DFT results

Calculations on N–Si bond cleavage in adsorbed SiN on Mo(321), leaving N* and Si* with optB88-vdW//rev-vdW-DF2 (remark: the same calculation in rev-vdW-DF2 missed its lab check; the barrier may be too low, as DFT didn't follow the whole path) yield a forward barrier E$_{a}$,fwd, referenced to the adsorbed reactant of 0.40 eV.
Calculations on the reaction Ru(cyclo[CCHCHCHCH])(Cp)* → Ru(Cp)* + cyclo[CCHCHCHCH]* on Ru(10-15) with optB88-vdW//rev-vdW-DF2 (remark: the same calculation in rev-vdW-DF2 missed its lab check) yield a forward barrier E$_{a}$,fwd, referenced to the adsorbed reactant of 0.70 eV.
With optB88-vdW//rev-vdW-DF2, we obtain for AlH$_{3}$(N(CH$_{3}$)$_{3}$)* → AlH$_{2}$(N(CH$_{3}$)$_{3}$)* + H* on Rh(111) (remark: the same calculation in rev-vdW-DF2 missed its lab check; it probably has a faster way to split) a forward barrier E$_{a}$,fwd, referenced to the adsorbed reactant of 0.05 eV and an energy of the activated complex relative to the reactant in the gas phase of -3.78 eV.